First-principles data

[LDA] cubic NO2 (Im-3): hole effective mass (harmonic mean over directions) = 1.770 m_e
[LAK] Y₃InS₆ (Cmc2₁), under uniaxial strain of -2.25% in the [100] direction, other dimensions fixed (remark: doubtful): hole effective mass (harmonic mean over directions) = 0.663 m_e
[PBEsol] Cu₂ZnSiS₂Te₂ (C2): hole effective mass (harmonic mean over directions) = 0.319 m_e, median photon energy of the optical transitions = 3.911 eV
[mBJ] La₂YIn₃S₆ (C2/m): hole effective mass (harmonic mean over directions) = 0.446 m_e
[N12] KBaAs (P-62m): hole effective mass (harmonic mean over directions) = 0.192 m_e, VRH shear modulus G = 11.83 GPa, Hill-averaged Young's modulus = 30.49 GPa, elastic stiffness constant C11 = 37.73 GPa, elastic stiffness constant C12 = 20.32 GPa
[r2SCAN] LiLa₂TaO₆ (P2₁/c), 12 GPa (remark: doubtful): hole effective mass (harmonic mean over directions) = 1.373 m_e
[r2SCAN+D3(BJ)] C₆H₁₆O₄P₂ (P-1) (remark: doubtful): hole effective mass (harmonic mean over directions) = 1.696 m_e
[r2SCAN] Nb₂SbO₇F (Cmmm), ε_biax = +3% in the (001) plane, all other strains zero: hole effective mass (harmonic mean over directions) = 2.409 m_e, E(ε) − E(0) = 34.38 meV/atom, mean in-plane stress σ∥ (positive = tensile) = 14.47 GPa
[TASK] Cs₂CdSbH (P2₁/m) (remark: doubtful): hole effective mass (harmonic mean over directions) = 2.838 m_e
[PBEsol] FrCsAu₆Se₄ (C2/m): hole effective mass (harmonic mean over directions) = 0.432 m_e
[HSEsol] BaAgAlF₆ (P312) (remark: doubtful): hole effective mass (harmonic mean over directions) = 8.069 m_e
[LDA] AgZnGaS₃ (Cm), (001)-plane biaxial strain: +2% (remark: doubtful): hole effective mass (harmonic mean over directions) = 1.226 m_e